Calculated properties

formula; system; functional; remark; minimum adsorbate–surface O–Si distance [Å]; O-H bond length of the adsorbed species [Å]
OH adsorbed on a silicon-terminated Mo3Si(110) slab precovered with 14.8 oxygen atoms per nm²; slab area 1.35 × 10⁻¹⁴ cm² per cell; rev-vdW-DF2; "the surface itself rearranges; the layer rearranges into a higher form than its reference, and a lower one may exist; the layer has a lower arrangement that the search missed"; 1.61; 0.97